{"compound": "Al2Te3 analogue of monolayer α-In2Se3", "system": "relaxation started from the polar configuration with the tetrahedral metal site below the octahedral one", "method": "r²SCAN+rVV10", "remark": "not checked against measurements", "shortest Al-Te bond distance (Al coordination number 4) [Å]": 2.54, "longest Al–Te bond length (4-fold coordinated Al) [Å]": 2.67, "shortest Al-Te bond distance (Al coordination number 6) [Å]": 2.73, "longest Al–Te bond length (6-fold coordinated Al) [Å]": 2.91}